Task: estimate the r²SCAN+rVV10 result for the etch step (*Si)2(*SiF)SiF + CF2(g) → (*Si)2SiF-CF2-*SiF (CF2 inserting into the Si-Si dimer bond) on Si(100)(2×1) with two F atoms per dimer (one on each Si) (1.18 nm² surface cell).
Answer: zero-point energy term ΔZPE in the reaction barrier from the adsorbed state 0.00 eV, zero-point vibrational energy (ZPVE) contribution to the transition state energy relative to isolated reactants 0.05 eV, zero-point contribution to the adsorption energy of the reactant 0.05 eV and zero-point vibrational energy (ZPVE) contribution to the reaction energy from isolated reactants to product 0.10 eV